First-principles data

Task: estimate the HSE06 result for In_P near the Al<sub>2</sub>O<sub>3</sub>/In-terminated InP(001) interface (1.1 Å into the InP from interface 2, the lower cation-terminated (001) face of InP against Al2O3, at a site bonded to 4 In) (remark: one site in one model; one charge is only metastable; includes a wider rearrangement of the stack; this method missed its lab check).
Answer: thermodynamic charge-state transition energy (-1/-2) from the valence band top of InP 1.55 eV, E<sub>CBM</sub>(InP) − ε(-1/-2) -0.23 eV, -1/-2 CTL referenced to the VBM of amorphous Al<sub>2</sub>O<sub>3</sub> 2.85 eV and E<sub>CBM</sub>(a-Al<sub>2</sub>O<sub>3</sub>) − ε(-1/-2) 2.59 eV